We ran DFT-PBEsol on Mn3Cd11 (C2/m) and found that its N(E) within ~0.4 eV of EF is 0.575 states/eV per atom, its spin polarization near EF is -49.73 % and its maximum local spin moment is 3.629 μ_B.